Calculations on CuAl<sub>3</sub>As<sub>2</sub>Se<sub>2</sub> [P-4m2, no. 115] with DFT (PBEsol) yield a hole eff. mass (directional harmonic avg.) of 0.347 mₑ, a G<sub>Hill</sub> of 33.28 GPa, a Hill-averaged Young's modulus of 86.63 GPa, a C11 of 127.9 GPa and a C12 of 34.43 GPa.
Calculations on Ba<sub>3</sub>In<sub>2</sub>O<sub>6</sub> [I4/mmm, no. 139] (ε_[100] = +1.5%, uniaxial) with optB88-vdW yield a hole eff. mass (directional harmonic avg.) of 1.022 mₑ.
Calculations on C<sub>3</sub>H<sub>9</sub>ClSi [P2<sub>1</sub>/m, no. 11] (2 GPa) with r²SCAN+D3(BJ)-ATM (remark: doubtful) yield a hole eff. mass (directional harmonic avg.) of 1.593 mₑ.
Calculations on ScBr2I [C2/m] (+2.4% biaxial strain in the (001) plane) with DFT-LDA yield a hole eff. mass (directional harmonic avg.) of 0.822 mₑ.
With r²SCAN+D3(BJ), we obtain for S [P2<sub>1</sub>/c, no. 14] ((010) in-plane biaxial strain of +1%) (remark: doubtful) a hole eff. mass (directional harmonic avg.) of 1.555 mₑ.
Calculations on C<sub>14</sub>H<sub>16</sub>N<sub>2</sub>S<sub>6</sub> [P-1, no. 2] (4 GPa) with rSCAN (remark: doubtful) yield a hole eff. mass (directional harmonic avg.) of 1.090 mₑ.
With DFT-LDA, we obtain for ordered Al<sub>1.5</sub>Ga<sub>0.5</sub>Se<sub>3</sub> [Cm, no. 8] ((001) in-plane biaxial strain of +3%) a hole eff. mass (directional harmonic avg.) of 0.561 mₑ.
Calculations on In<sub>2</sub>ScN<sub>3</sub> [P3m1, no. 156] with DFT (r2SCAN) yield a hole eff. mass (directional harmonic avg.) of 0.495 mₑ.
Calculations on HfP<sub>2</sub>O<sub>6</sub>F<sub>2</sub> [P-3m1, no. 164] with r²SCAN+D3(BJ) (remark: doubtful) yield a hole eff. mass (directional harmonic avg.) of 2.144 mₑ.
Calculations on ordered Cs<sub>0.25</sub>Rb<sub>0.25</sub>Li<sub>0.5</sub>Br [Imm2, no. 44] (shear strain of +2.4% between the [100] and [010] directions) with DFT (r2SCAN) (remark: doubtful) yield a hole eff. mass (directional harmonic avg.) of 1.320 mₑ.
With DFT (r2SCAN), we obtain for ordered In<sub>0.2</sub>Al<sub>0.8</sub>As<sub>0.2</sub>P<sub>0.2</sub>Sb<sub>0.6</sub> [P1, no. 1] (P1 chemical order, 80% hetero-pairs) (remark: doubtful) a hole eff. mass (directional harmonic avg.) of 0.226 mₑ.
With AK13, we obtain for ordered PbS<sub>0.2</sub>Te<sub>0.8</sub> [R-3m, no. 166] a hole eff. mass (directional harmonic avg.) of 0.180 mₑ.
With DFT (PBEsol), we obtain for CdPb<sub>4</sub>S<sub>4</sub>Se [R3m, no. 160] (ε_[11-20] = +2.25%, uniaxial) a hole eff. mass (directional harmonic avg.) of 0.192 mₑ, a strain energy per atom of 2.198 meV atom⁻¹ and a uniaxial stress (+ tensile, − compressive) of 1.286 GPa.
Calculations on cubic SrTiO<sub>3</sub> [Pm-3m, no. 221] with LAK (remark: doubtful) yield a hole eff. mass (directional harmonic avg.) of 1.193 mₑ.
Calculations on cubic perovskite TlNiF3 [Pm-3m] with mBJ yield a hole eff. mass (directional harmonic avg.) of 2.019 mₑ and a maximum atom-resolved spin moment of 1.849 μ_B.
With DFT (r2SCAN), we obtain for Cu<sub>2</sub>HgSiS<sub>2</sub>Se<sub>2</sub> [Fmm2, no. 42] a hole eff. mass (directional harmonic avg.) of 0.385 mₑ, a G<sub>Hill</sub> of 26.96 GPa, a Hill-averaged Young's modulus of 71.80 GPa, a Hill-averaged Poisson ratio of 0.332 and a v<sub>L</sub> (polycrystal) of 4.315 km/s.